Crystal & Space group & System & Functional & Remark & Result \\
\hline
zirconium diboride & P6/mmm & Sc dissolved, rich limits set by the pure elements or spontaneous vacancies, ignoring other compounds & r²SCAN & this method missed its lab check; may not be converged with the cell's size; this route is in doubt & activation energy for Zr-vacancy-mediated diffusion at equilibrium under Zr-rich conditions, referenced to the most stable site 11.30 eV; equilibrium Ea for Zr-vacancy-assisted diffusion from the ground-state site, B-rich 8.10 eV \\
zirconium disilicide & Cmcm & Nb dissolved, rich limits set by the pure elements or spontaneous vacancies, ignoring other compounds & r²SCAN & this method missed its lab check & activation energy for Zr-vacancy-mediated diffusion at equilibrium under Zr-rich conditions, referenced to the most stable site 8.32 eV; equilibrium Ea for Zr-vacancy-assisted diffusion from the ground-state site, Si-rich 6.68 eV \\